Q: What does one-shot HSE06 on r²SCAN+rVV10 orbitals and geometries give for a freestanding (001)-oriented HfO2 thin film 8 cation layers thick, cut from the ferroelectric orthorhombic Pca2_1 phase (polar axis c, with 1 × (OH⁻ added on the positive face and H⁺ added on the negative face) per 26 Å² cell) (remark: not checked against measurements)?
A: The surface energy σ (mean of both faces, relative to the crystal and free H2O at 0 K) is 1.3 J m⁻², the relative energy ΔE taking the bulk m-phase (P21/c) and isolated H2O at 0 K as zero is 335.2 meV per cation and the parent bulk phase energy with the monoclinic (P21/c) bulk set to zero is 71.9 meV per cation.

Q: What does r²SCAN+rVV10//rev-vdW-DF2 give for WH2(a) → WH(a) + H(a) on the W(110) facet (remark: this method puts whole depositions too far uphill)?
A: The reaction energy for separately adsorbed reactants and products is 0.23 eV.

Task: estimate the rev-vdW-DF2 result for the reaction Ru(cymene)(chd)* → Ru(cyclo[CH2CHCHCHCHCH])(cymene)* + H* on Ru(0001) precovered with 10.1 H per nm² (1.59 nm² cell, chd: 1,3-cyclohexadiene, cymene: p-cymene) (remark: the search may have missed a lower arrangement of the layer).
Answer: C–H distance in the transition state, breaking bond 1.56 Å, magnitude of the TS imaginary frequency with the slab atoms held fixed 926 cm⁻¹, Q_ads^TS (Bader, net) 0.07 e and change in forward activation energy on including zero-point energy -0.12 eV

Q: What does r2SCAN give for Al at the Ti position (Al_Ti) in rutile TiO2 (charge -1) (remark: such values missed their lab check)?
A: The initial-state ΔEB(O 1s) w.r.t. perfect crystal (avg. of 4 atoms at r = 1.9 Å from defect center, lower-valued of 2 site types at this r) is -0.24 eV, the initial-state O 1s core-level binding energy shift relative to the pristine crystal, averaged over 2 atoms at 1.9 Å from the defect center (higher value of 2 inequivalent site types at that distance) is -0.14 eV, the initial-state EB(defective) − EB(pristine) for O 1s, averaged over 4 atoms 3.5 Å from the defect center is -0.02 eV and the initial-state EB(defective) − EB(pristine) for O 1s, averaged over 2 atoms 5.4 Å from the defect center is -0.08 eV.

Q: What does r2SCAN give for an In atom (with a share of the trapped electrons; neighbours O at 2.08, 2.11 and 2.21 Å; nearest metal Ga at 2.74 Å; 1.24 Å from the defect) at an O vacancy (charge 0; the missing O was bonded to 1 In, 2 Ga and 1 Zn; nearest metals In at 1.2 Å, Ga at 1.7 Å, Ga at 2.3 Å, Zn at 2.6 Å and In at 3.6 Å) in amorphous InGaZnO4 (cooled at 270 K/ps) (remark: such values missed their lab check, which had only other elements; a learned potential made the glass)?
A: The C_Q(¹¹⁵In) is 311 MHz and the electric field gradient asymmetry parameter is 0.48.

Task: estimate the transition-state theory on PBEsol with r²SCAN+rVV10's prefactor result for a single Cu adatom on Cu(111) with 25% of the surface-layer atoms replaced by Mg (remark: not checked against measurements; the added element's arrangement is assumed).
Answer: k_hop per path along the easiest direction (T = 25 °C) 40 s⁻¹, k_hop per path along the easiest direction (T = 100 °C) 7000 s⁻¹, k_hop per path along the easiest direction (T = 250 °C) 2.5e+06 s⁻¹ and k_hop per path along the easiest direction (T = 400 °C) 6.6e+07 s⁻¹

Q: What does LAK on r²SCAN geometries give for a Ga atom (with a share of the trapped electrons; neighbours O at 1.84, 1.91 and 1.92 Å; nearest metal In at 2.62 Å; 1.52 Å from the defect) at an O vacancy (charge 0; the missing O was bonded to 2 In and 1 Ga; nearest metals Ga at 1.5 Å, In at 1.7 Å, In at 2.7 Å, Ga at 3.1 Å and Ga at 3.2 Å) in amorphous In-Ga oxide (In:Ga = 1:1) (remark: such values missed their lab check; a learned potential made the glass)?
A: The nuclear quadrupole coupling constant C_Q of ⁷¹Ga is -19.0 MHz and the electric field gradient asymmetry parameter is 0.26.

Q: What does HSE06 (relaxed in HSE06) + transition-state theory with r²SCAN prefactors give for oxygen vacancy (V_O) in amorphous indium gallium zinc oxide with In:Ga:Zn = 2:1:2 (161-atom sample no. 2) (remark: a learned potential made the glass; not checked against measurements)?
A: The activation energy of diffusion for the defect in the +2 charge state, 100–400 °C is 1.36 eV and the log10 of the diffusion prefactor in cm²/s (charge +2, 100 to 400 °C) is -1.2.

Q: What does ωB97M-V//PBE0-D3(BJ) give for gaseous ReEt(CO)5?
A: The ground-state 2S+1 is 1.

Task: estimate the r²SCAN+rVV10 result for the band of the wag of CH2 bonded to C and Si (mixed with the rock of CH3 bonded to C; one mode per cell) at the reacting site after the step O-H* + Si(nPr)(OMe)3 → O-Si(nPr)(OMe)2* + MeOH on alpha-cristobalite SiO2 (101) surface carrying 4.9 × 10¹⁴ single silanols/cm² (1.6 nm² cell) (remark: the product may have lower forms).
Answer: relative weight of the specified vibration in the band 48 %

Q: What does r²SCAN+rVV10 give for a freestanding (101)-oriented ZrO2 thin film 8 cation layers thick, cut from the ferroelectric orthorhombic Pca2_1 phase (polar axis c, at -3% biaxial strain, bare, faces named by its polarization as cut) (remark: not checked against measurements; the film left that phase as it relaxed, and what it became depends on the search)?
A: The avg. cation Bader charge, cation layer no. 1 from positive polar face is 2.61 e, the avg. cation Bader charge, cation layer no. 2 from positive polar face is 2.66 e, the avg. cation Bader charge, cation layer no. 3 from positive polar face is 2.68 e, the avg. cation Bader charge, cation layer no. 4 from positive polar face is 2.68 e, the avg. cation Bader charge, cation layer no. 5 from positive polar face is 2.68 e and the avg. cation Bader charge, cation layer no. 6 from positive polar face is 2.68 e.

Q: What does scalar-relativistic r²SCAN give for an isolated pair of neutral Cd and Ir atoms (lowest electronic state found, positive if the Ir end is positive)?
A: The permanent dipole moment (PDM) at R = 0.9 Å is 1.95 D, the permanent dipole moment (PDM) at R = 1 Å is 1.55 D, the permanent dipole moment (PDM) at R = 1.1 Å is 2.38 D, the permanent dipole moment (PDM) at R = 1.2 Å is 2.11 D, the permanent dipole moment (PDM) at R = 1.3 Å is 1.68 D and the permanent dipole moment (PDM) at R = 1.4 Å is 1.05 D.

Q: What does PBEsol give for YNiB4 (space group No. 139) (r2SCAN structure)?
A: The average Fermi velocity is 3.51 ×10⁵ m/s.

Task: estimate the ωB97M-V//ωB97X-D3(BJ) result for gaseous Si(NMe2)2(OiPr) (name: bis(dimethylamido)(isopropoxo)silicon).
Answer: Si 3p character of the orbital vacated on vertical ionization 37 %, Si 3s character of the orbital vacated on vertical ionization 20 %, N 2p character of the orbital vacated on vertical ionization 19 %, O 2p character of the orbital vacated on vertical ionization 8 %, C 2p character of the orbital vacated on vertical ionization 4 % and H 1s character of the orbital vacated on vertical ionization 4 %

Task: estimate the ωB97M-V//ωB97X-D3(BJ) result for gaseous MnI(CO)4 (name: tetracarbonyliodomanganese) (remark: a ground state's spin is unsure).
Answer: cation energy change on optimisation from the neutral molecule's geometry -1.12 eV

Task: estimate the PBEsol on HSE06 geometries result for the model's only Ga atom bonded to three N in the GaN in a stack of SiO2 on the polar faces of GaN (remark: atoms' shifts narrowly missed their lab check; one small model of the interface).
Answer: initial-state Ga 2p binding-energy shift (relative to the mean line inside the GaN) 0.74 eV

Task: estimate the HSE06-D3(BJ)//r²SCAN+rVV10 result for the reaction O-H* + AlMe2(OiPr) → O-AlMe2* + iPrOH (AlMe2(OiPr) = isopropoxodimethylaluminium) at a full inhibitor layer of acetylacetone (enol) (bound by Hacac + OH* → C5H7O2* + H2O; 3.6 per nm²), less one molecule per cell, on amorphous Al2O3 with 7.2 OH/nm² (1.11 nm² cell) (remark: not checked against measurements; one patch of a glass that a learned potential made; the slab has a lower form).
Answer: net reaction energy with reactants and products at infinite separation -0.98 eV

Q: What does rev-vdW-DF2//r²SCAN+rVV10 give for the reaction Si-H* + AlMe2(OiPr) → Si-AlMe(OiPr)* + CH4 (ligand exchange on a hydrogen-ended surface) on Si(100)-(2×1), with one H on each dimer atom (1.18 nm² cell) (remark: not checked against measurements)?
A: The Ea from the adsorbed state is 1.07 eV, the apparent activation energy (TS relative to the separated reactants) is 0.57 eV, the Ea,rev (from adsorbed products) is 1.55 eV and the ΔE‡_overall, largest rise from any state to a subsequent one, desorption step included is 1.07 eV.

Task: estimate the RPBE ΔSCF on r²SCAN+rVV10 geometries result for an N atom (bonded to 2 H and N, and to Ir of the surface) of intact adsorbed N2H4 on Ir(111) surface with a 1/4 ML (2×2) oxygen overlayer in fcc hollow sites (coverage 0.98 per nm²).
Answer: Fermi-referenced N 1s XPS binding energy calibrated to a single measured peak 400.64 eV

Task: estimate the HISS result for a single water molecule incorporated molecularly or as two hydroxyl groups in amorphous indium gallium zinc oxide (In:Ga:Zn = 3:2:1) (mean over sites beside voids, Fermi level at the conduction band minimum, against water vapour) (remark: a learned potential made the glass; not checked against measurements, and a related check on crystals missed; without dispersion).
Answer: formation energy (charge 0, as two hydroxyls) -0.98 eV and formation energy (charge 0, as a whole molecule) -0.36 eV

Q: What does RPBE + a Boltzmann size-effect model give for B20 RhSi (space group P213) (averaged over orientations, single crystal with fully diffuse surfaces) (remark: not checked against measurements; its bulk resistivity comes from a calculation that missed its lab check; leaves out conduction by topological surface states)?
A: The resistivity at 295 K for a film thickness of 5 nm is 146 uOhm cm, the resistivity at 295 K for a film thickness of 10 nm is 111 uOhm cm, the resistivity at 295 K for a film thickness of 20 nm is 91.2 uOhm cm and the resistivity at 295 K for a film thickness of 50 nm is 78.5 uOhm cm.

Q: What does harmonic transition-state theory on optB88-vdW//rev-vdW-DF2 give for the reaction acac* → CH3C(O)CHC(CH2)O* + H* on Si-terminated IrSi(011) (axes b < a < c) (acac: acetylacetonate) (remark: the same calculation in rev-vdW-DF2 missed its lab check on barriers)?
A: The base-10 logarithm of the forward reaction rate constant in s⁻¹ at 200 °C is 11.4, the base-10 logarithm of the forward reaction rate constant in s⁻¹ at 300 °C is 11.9, the base-10 logarithm of the forward reaction rate constant in s⁻¹ at 400 °C is 12.2 and the log10 of the backward rate constant in site⁻¹ s⁻¹ at 300 °C and unit coverages is 9.9.

Q: What does transition-state theory on r²SCAN+rVV10 (no better than guessing on published processes) give for the initial uptake of (1,3-cyclohexadiene)(p-cymene)ruthenium with no inhibitor on bare Ru(0001) surface relative to amorphous TiO2 with 4.1 OH nm⁻² (precursor at 10 Pa) (remark: this method missed its lab check on sticking probabilities; first steps on ideal surfaces, not a film's selectivity; one patch of a glass that a learned potential made; this approach missed its lab check on selectivity; uptake on Ru(0001) may be too high; uptake on TiO2 may be too low)?
A: The base-10 logarithm of the uptake rate on Ru(0001) relative to TiO2 at 150 °C is 0.7.

Q: What does HSE06 give for an O dangling bond (backed by one Ge) near the interface of GeO2 on Ge(001) (5.0 Å into the amorphous GeO2 from interface 2) (remark: one site in one model; one charge is only metastable; this method missed its lab check)?
A: The vertical (Franck–Condon) transition level from charge state 0 to -1, above EV of Ge is 0.88 eV, the lattice relaxation energy following the vertical 0 → -1 transition is 0.97 eV and the mass-weighted displacement ΔQ between charge states 0 and -1 is 4.3 amu^½ Å.